Computed values

According to optB86b-vdW, Ni<sub>3</sub>PtSi<sub>4</sub> [Pm] (remark: doubtful: it includes the strain energy of another functional's geometry) has an energy of mixing from NiSi and PtSi in the Pnma structure of 3.117 meV/atom.